First-principles data

DFT (PBEsol) predicts that a neutral vacant Ni site (Va_Ni) in cubic NiMoSi (space group F-43m) (24-atom cell, from the pure elements) has a defect formation enthalpy ΔHf of -1.46 eV.
DFT (PBE) gives hexagonal MoTiN2 (space group P-6m2) a N(E) within ~0.2 eV of EF of 0.601 states/eV per atom, a mean Fermi velocity ⟨vF⟩ of 2.514 10⁵ m/s, a GH of 154.5 GPa, a VRH Young's modulus of 395.9 GPa, a C11 of 529.2 GPa and a C12 of 206.4 GPa.